r2SCAN predicts that the platinum rhodium oxide Pt3RhO5 (P-3m1, #164) has a volume of 12.3 Å³/atom.

r2SCAN predicts that the copper vanadium oxide Cu3VO6 (P-1, #2) has a volume of 10.6 Å³/atom.